DFT results

In3GaO6 (R3)
functional: r2SCAN
static k value: 13.1

NaTlS$_{5}$ (Cm, #8)
functional: PBEsol
static k value: 12.3

KNaLiVTe4 (I-4)
functional: r2SCAN+D3(BJ)
remark: doubtful
static k value: 13.4

K$_{2}$LaYO$_{4}$ (P2/m, #10), +1.12% shear strain between [010] and [001]
functional: r2SCAN+D3(BJ)
static k value: 15.5

SrBi$_{2}$O$_{6}$ (P$\bar{3}$1m, #162)
functional: PBEsol
static k value: 11.7

RbNaGe$_{2}$H$_{6}$ (Pm, #6), on the lattice of KNaGe2H6
functional: r2SCAN
static k value: 8.0

Ba2BeN2 (I4/mmm), +1.5% uniaxial strain along [100], other dimensions held
functional: PBEsol
remark: doubtful
static k value: 50.5

aluminum telluride (Cc, #9), at 0.5 GPa
functional: r2SCAN
static k value: 9.6

CdZn$_{5}$S$_{4}$Se$_{2}$ (P3m1, #156), +6.75% shear strain between [0001] and [11-20]
functional: PBEsol
remark: doubtful
static k value: 9.7

silica (C2, #5)
functional: r2SCAN
static k value: 3.8
measured: SiO2 (amorphous, fused quartz): static permittivity 3.78 (at 1 kHz)

SrCaNBr (P2/m, #10)
functional: LDA
static k value: 16.6

K$_{2}$HgTe (Fm$\bar{3}$m, #225)
functional: PBEsol
static k value: 14.8

BaPtSeO$_{6}$ (P312, #149), on the lattice of BaPtTeO6
functional: PBEsol
static k value: 12.4

Sr$_{2}$TaNO$_{3}$ (Cmcm, #63), -2.4% biaxial strain in the (010) plane
functional: PBEsol
remark: doubtful
static k value: 79.1

BaTiTa2O8 (C2/m)
functional: PBEsol
static k value: 16.5

NaC$_{2}$O$_{2}$ (C2/m, #12)
functional: PBEsol
static k value: 5.8